- CSe2 (space group Cmce): rVV10 computed minimum direct band gap 1.736 eV
- Sr5Ca3N4Se (space group Cm): PET-OMat-S (machine-learned potential) incompressibility 40 GPa
- As1 Cu2 P1 Si2 Ta2 (space group No. 99): hybrid DFT (HSE06) C33 209.8 GPa, C44 40.96 GPa, VRH Poisson's ratio 0.316, longitudinal wave velocity of the polycrystalline aggregate 5.180 km s⁻¹, vt (polycrystal) 2.687 km s⁻¹, θD from the mean sound velocity 367.0 K
- CuAl3As2Te2 (space group P-4m2): optB88-vdW computed minimum direct band gap 0.941 eV